Calculated properties

TiHNCl* → TiHCl* + N* on TiN(100) (N/Ti-terminated) was studied in rev-vdW-DF2, where its Ti-N bond length in the transition state (breaking bond) equals 3.05 Å, its imaginary frequency of the transition state (magnitude, rigid slab) equals 14 cm⁻¹, its net charge on the adsorbate at the saddle point (Bader partitioning) equals -0.76 e and its ZPE correction to the forward barrier equals -0.03 eV.